Computed values

monoclinic Pt3PdGeSi3 (space group No. 6), under uniaxial strain of +2% in the [010] direction / rSCAN / DOS near EF (about ±0.2 eV): 0.229 states/eV per atom
trigonal InAl2P3 (space group No. 156), under 8 GPa pressure / TASK / effective mass of electrons: 0.33 m₀